| Compound | Space group | System | Theory | Remark | Result |
|---|---|---|---|---|---|
| (112̄0) rhombohedral HgGaSbTe surface | R3m | thickness t = 6.6 Å | PET-OMAD-S (machine-learned potential) | - | specific surface energy 0.3 J/m² |
| Ag6Cu | R-3 | (11-20) surface, 11.2 Å film | HSE06 hybrid DFT | - | N(E) within ~0.2 eV of EF 0.262 states/eV per atom |
| La7NdRh2Ag6 | Fmm2 | - | GGA-PBEsol | - | N(E) within ~0.4 eV of EF 1.242 states/eV per atom; spin polarization P close to the Fermi level 29.42 %; highest spin magnetic moment among all atomic sites 3.168 μ_B |
| trigonal ordered Ga₀.₅Al₀.₅Te₀.₅S₀.₅ | P3m1 | Bi on the Te site (BiTe), site fraction 1/9 | MACE-MPA-0 (machine-learned potential) | doubtful: it includes the strain energy of another functional's geometry | energy of substitution 1.0 eV |